First-principles data

crystal & theory & result \\
\hline
PbTe(100) [Fm-3m]/BaSnO$_{3}$(100) [Pm-3m] heterojunction & r2SCAN+rVV10 with HSE06 band edges & valence band lineup (PbTe measured from BaSnO$_{3}$) 2.37 eV; conduction band lineup (PbTe measured from BaSnO$_{3}$) 0.172 eV \\
LiRhO$_{2}$(0001) [R-3m]/MoS$_{2}$(0001) [R3m] heterojunction & r2SCAN+rVV10 with HSE06 band edges & valence band lineup (LiRhO$_{2}$ measured from MoS$_{2}$) -0.0651 eV; conduction band lineup (LiRhO$_{2}$ measured from MoS$_{2}$) 1.91 eV \\
F-43m GaP(110) on Pna21 MgSiN2(010) & r2SCAN+rVV10 with HSE06 band edges & valence band lineup (GaP measured from MgSiN$_{2}$) 1.70 eV; conduction band lineup (GaP measured from MgSiN$_{2}$) -1.68 eV \\
GaP(110) [F-43m]/Ag$_{2}$MoO$_{4}$(110) [Fd-3m] heterojunction & r2SCAN+rVV10 with HSE06 band edges & valence band lineup (GaP measured from Ag$_{2}$MoO$_{4}$) 1.63 eV; conduction band lineup (GaP measured from Ag$_{2}$MoO$_{4}$) 0.348 eV \\